Crystal	Symmetry	System	Theory	Remark	γ_surf [J/m2]
ilmenite-type TiZnO3(0001) surface	-	film 9.2 angstroms in thickness	WC	doubtful: it includes the strain energy of another functional's geometry	0.83
FeCoNi	I4mm	(100) surface, 3.7 Å film	SevenNet-0 (machine-learned potential)	-	2.42